Simulation summary

formula & space group & system & functional & mean nearest-neighbor separation [Å] & thickness between the outermost atoms [Å] & mean interlayer spacing ⟨d⟩ [Å] \\
\hline
ScTeI & No. 59 & two-dimensional (2D) nanosheet, 3 layers thick & HSE06+D3 & 2.894 & 24.00 & 8.819 \\